Crystal & Case & Theory & Shortest bond from adsorbate Ti to surface Ir [Å] & Shortest bond from adsorbate O to surface Ir [Å] & Largest Δd(Ti-O) on adsorption [Å] & Largest Δd(C-O) on adsorption [Å] \\
\hline
Ti(OMe)4 adsorbed on bare Ir(111) & undissociated, 0.98 molecules/nm² & r2SCAN+rVV10 & 2.43 & 2.09 & 0.230 & 0.019 \\